## Ta2Nb4As3P3 [C2], Sb on the P site (Sb_{P}) (next to 3 Nb and 3 Ta), 1 of 9 replaced
hybrid DFT (HSE06) results
remark: doubtful: it includes the strain energy of another functional's geometry
substitutional energy: 2.6 eV

## Mg3Ir2CuIn3 [P-62m], Ca on the Mg site (Ca_{Mg}), 1 of 9 replaced
PET-OMat-S (machine-learned potential) results
substitutional energy: -0.1 eV

## TaCo2 [Fd-3m], Re substituting for Co, 1 in 16
hybrid DFT (HSE06) results
remark: doubtful: it includes the strain energy of another functional's geometry
substitutional energy: -4.2 eV

## Cu2HgSiSe2Te2 [C2], Br on the Te site (Br_{Te}), 1 of 8 replaced
vdW-DF2 results
remark: doubtful: it includes the strain energy of another functional's geometry
substitutional energy: -0.6 eV